Simulation summary

1. HfTi2S2Se4 in P3m1: rVV10 bulk modulus 38 GPa